Compound	Space group	Case	Method	Remark	Result
hafnium disilicide	#180	(11-20) surface, 10.6 Å film	PET-OMAD-S (machine-learned potential)	-	surface energy 1.81 J/m²
Ni2Zr3Ge4	#12	neutral v_Ge (3-fold site), 27-atom cell	DFT (r2SCAN)	-	mean outward shift of the defect site's first shell of neighbours -0.254 Å; largest shift of a host atom 0.266 Å
UBiTe	#129	neutral v_Bi, 24-atom cell, from the pure elements	PBEsol+D3(BJ)-ATM	doubtful: it includes the strain energy of another functional's geometry	defect formation energy 0.80 eV
In3Ga2PSb4	#160	(11-20) surface, 6.6 Å film	DFT (r2SCAN)	-	mean distance to the nearest neighbour 2.646 Å; distance between the film's outermost nuclei 5.258 Å; shortest distance between two atoms 2.388 Å
Pd4Ag5Sn3	#156	Cd_Ag (site 2 of 5), 1 in 20	DFT (PBEsol)	doubtful	substitution energy -0.09 eV
BaPbHfNbO6	F-43m	-	DFT (PBEsol)	-	density 8.636 g/cm³; mean distance to the nearest neighbour 2.198 Å; lattice constant a 8.181 Å; mean distance from Ba to its 12 nearest neighbours 2.893 Å; mean distance from Pb to its 12 nearest neighbours 2.893 Å
Ca2IrPdZn	#44	(100) surface, 4.2 Å film	r2SCAN-L	-	density of states within about 0.2 eV of the Fermi level 0.558 states/eV per atom
Zr3N2	R-3c	neutral N vacancy, 30-atom cell, Zr-rich	DFT (LDA)	doubtful: it includes the strain energy of another functional's geometry	defect formation energy 0.04 eV
CsAcS2	#160	neutral v_S (site 2 of 2), 28-atom cell, from the pure elements	SevenNet-l3i5 (machine-learned potential)	-	defect formation energy 2.61 eV
PdAg5	#65	-	vdW-DF2	-	density of states within about 0.2 eV of the Fermi level 0.258 states/eV per atom
IrSb	#194	(11-20) surface, 6.0 Å film	DFT (r2SCAN)	-	mean distance to the nearest neighbour 2.624 Å; distance between the film's outermost nuclei 4.029 Å; shortest distance between two atoms 2.588 Å
NbRu2Pt	P4/mmm	neutral Pt vacancy, 32-atom cell, from the pure elements	DFT (PBEsol)	-	defect formation energy 4.01 eV